Calculations on the (011) surface plane of monoclinic AlRhF₆ (P2₁/c, #14) with the study of adsorption in HSE06+D4 (starting from r2SCAN's structures) yield a CO adsorption energy (HSE06+D4) of -2.53 eV.
Calculations on the (100) surface plane of monoclinic CuGaSiTe₂Se₂ (C2, #5) (slab: large) with the study of adsorption in HSE06+D4 (starting from r2SCAN+rVV10's structures) yield a CO adsorption energy (HSE06+D4) of -0.77 eV.
With the study of adsorption in HSE06+D4 (starting from r2SCAN+rVV10's structures), we obtain for the (101̄) surface plane of monoclinic La₄Pd₂ThTe₈ (C2, #5) a CO adsorption energy (HSE06+D4) of -0.50 eV.
With the study of adsorption in HSE06+D4 (starting from r2SCAN's structures), we obtain for the (110) surface plane of orthorhombic Ce₂ThO₆ (Immm, #71) a CO adsorption energy (HSE06+D4) of -0.33 eV.